DFT results

According to LAK on r²SCAN geometries, an O atom (bonded to 1 In and 2 Ga; 2.41 Å from the defect) at an O vacancy with two H 4.2 and 7.2 Å away (charge +2; as one H on metal and a hydroxyl; the missing O was bonded to 3 Ga; the metals nearest to the vacant site are Ga at 1.9 Å, Ga at 2.2 Å, Ga at 2.3 Å, Ga at 3.0 Å and Ga at 3.0 Å) in indium gallium oxide (amorphous, 1 In per 5 Ga) (remark: such values missed their lab check; a learned potential made the glass) has a ¹⁷O quadrupole coupling C_Q (eQV_zz/h) of 4.08 MHz.

At the HSE06 on r²SCAN geometries level, an O atom (bonded to 3 Ga at 1.85 to 1.93 Å) in amorphous Ga-Zn oxide (Ga:Zn = 5:1) (defect-free, quenched sample 7) (remark: such values missed their lab check; a learned potential made the glass) shows a ¹⁷O quadrupole coupling C_Q (eQV_zz/h) of 5.12 MHz.

According to LAK on r²SCAN geometries, an O atom (bonded to 1 Ga and 2 Zn; 3.15 Å from the defect) at an O vacancy holding one H (charge +1; as H on metal; the missing O was bonded to 4 Zn; nearest metals Zn at 1.6 Å, Zn at 2.0 Å, Zn at 2.1 Å, Zn at 2.9 Å and Zn at 3.5 Å) in gallium zinc oxide (amorphous, 1 Ga per 5 Zn) (remark: such values missed their lab check; a learned potential made the glass) has a ¹⁷O quadrupole coupling C_Q (eQV_zz/h) of 4.67 MHz.

According to LAK on r²SCAN geometries, an O atom (bonded to 3 Ga; 2.49 Å from the defect) at an O vacancy with one H 2.3 Å away (charge -1; as H on metal; the missing O was bonded to 3 Ga; the metals nearest to the vacant site are Ga at 1.0 Å, Ga at 1.7 Å, Ga at 3.0 Å, Ga at 3.5 Å and Ga at 3.6 Å) in amorphous Ga2O3 (remark: such values missed their lab check; a learned potential made the glass; metals trap two of the electrons; includes a lasting rearrangement of the glass) has a ¹⁷O quadrupole coupling C_Q (eQV_zz/h) of 5.78 MHz.

According to HSE06 on r²SCAN geometries, an O atom (bonded to 2 Ga and 1 Zn; 2.77 Å from the defect) at an O vacancy (charge 0; the missing O was bonded to 2 Ga and 2 Zn; nearest metals Ga at 1.6 Å, Ga at 1.8 Å, Zn at 2.5 Å, Zn at 2.6 Å and Zn at 2.8 Å) in gallium zinc oxide (amorphous, 2 Ga per 1 Zn) (remark: such values missed their lab check; a learned potential made the glass) has a ¹⁷O quadrupole coupling C_Q (eQV_zz/h) of -4.04 MHz.

At the HSE06 on r²SCAN geometries level, an O atom (bonded to 2 In and 1 Ga at 1.93 to 2.07 Å) in indium gallium oxide (amorphous, 3 In per 1 Ga) (pristine, quenched model 5) (remark: such values missed their lab check; a learned potential made the glass) shows a ¹⁷O quadrupole coupling C_Q (eQV_zz/h) of 3.90 MHz.

According to r²SCAN, an O atom (bonded to 4 In at 2.12 to 2.24 Å) in amorphous In-Zn oxide (In:Zn = 5:1) (defect-free, quenched sample 5) (remark: such values missed their lab check; a learned potential made the glass) has a ¹⁷O quadrupole coupling C_Q (eQV_zz/h) of 2.46 MHz and a quadrupolar asymmetry of 0.72.

At the LAK on r²SCAN geometries level, an O atom (bonded to 3 Ga; 2.49 Å from the defect) at an O vacancy (charge 0; the missing O was bonded to 2 In and 1 Ga; nearest metals Ga at 1.7 Å, In at 1.9 Å, In at 2.4 Å, In at 3.0 Å and Ga at 3.1 Å) in indium gallium oxide (amorphous, 2 In per 1 Ga) (remark: such values missed their lab check; a learned potential made the glass) shows a ¹⁷O quadrupole coupling C_Q (eQV_zz/h) of 5.41 MHz.